DFT results

1. hydrogenated amorphous silicon, with 10% H (modelled as H12Si108), reaction Si-H + HCl → Si-Cl + H2 of one molecule with one Si-H bond, at one 1.5 Å bond picked for a low product, with the attacked Si bonded to 1 H and 3 Si, and the leaving H to 1 Si: transition-state theory on r2SCAN+rVV10 (remark: not checked against measurements; a learned potential made the glass; may be several orders of magnitude too high; no tunnelling or back reaction) common logarithm of the rate constant in s⁻¹ at T = 25 °C, given a molecule neighboring the bond -1.1